Computed values

Within r2SCAN with a full core hole, an O atom (neighbours Ga at 1.85 Å (which has 4 O), Ga at 1.98 Å (5 O), In at 2.25 Å (5 O); 2.39 Å from the defect) at an O vacancy (charge +2; the missing O was bonded to 2 Ga and 1 Zn; nearest metals Zn at 2.1 Å, Ga at 2.4 Å, Zn at 2.9 Å, Ga at 2.9 Å and In at 3.1 Å) in amorphous InGaZnO4 (1 eV broadening, energy scale calibrated to ZnO's measured peak) (remark: such values missed their lab check; a learned potential made the glass) is found to have an oxygen K-edge XAS onset (0.25 Mb cross-section threshold) of 531.95 eV, an E_centroid (O K-edge XAS, 528–548 eV) of 538.26 eV, a position of the 1st of 3 absorption peaks at the O K edge of 533.5 eV, a position of the 2nd of 3 oxygen K-edge absorption peaks of 538.0 eV and an O K-edge XAS peak energy E_peak (3rd of 3) of 542.8 eV.
Within r2SCAN with half a core hole, the mean spectrum of 8 random O atoms in amorphous In-Ga-Zn oxide (In:Ga:Zn = 2:3:1) (defect-free, quenched sample 6, 1 eV broadening, energy scale calibrated to ZnO's measured peak) (remark: such values missed their lab check; a learned potential made the glass) is found to have an oxygen K-edge XAS onset (0.25 Mb cross-section threshold) of 532.19 eV, an E_centroid (O K-edge XAS, 528–548 eV) of 538.82 eV, a position of the 1st of 2 absorption peaks at the O K edge of 535.4 eV and a position of the 2nd of 2 oxygen K-edge absorption peaks of 538.5 eV.